First-principles data

LaRhH6 in R-3m by DFT-HSE06 => C13 36.85 GPa, C33 110.5 GPa, C44 40.76 GPa, Hill-averaged Poisson ratio 0.227, longitudinal sound speed in the polycrystalline material 4.850 km s⁻¹, polycrystalline transverse sound velocity 2.882 km s⁻¹
RbNa2Li3P2 in R-3m by DFT-PBEsol => C13 14.71 GPa, C33 51.16 GPa, C44 20.06 GPa, Hill-averaged Poisson ratio 0.250, longitudinal sound speed in the polycrystalline material 4.546 km s⁻¹, polycrystalline transverse sound velocity 2.626 km s⁻¹
V2Ir in I4/mmm by DFT-r2SCAN => C13 180.0 GPa, C33 421.3 GPa, C44 103.3 GPa, Hill-averaged Poisson ratio 0.334, longitudinal sound speed in the polycrystalline material 5.681 km s⁻¹, polycrystalline transverse sound velocity 2.837 km s⁻¹
Mn2PtNiN in P4/mmm, at 10 GPa by DFT-HSE06 => C13 128.3 GPa, C33 425.0 GPa, C44 96.13 GPa, largest local magnetic moment (spin contribution) 3.645 Bohr magnetons, Hill-averaged Poisson ratio 0.281, longitudinal sound speed in the polycrystalline material 5.881 km s⁻¹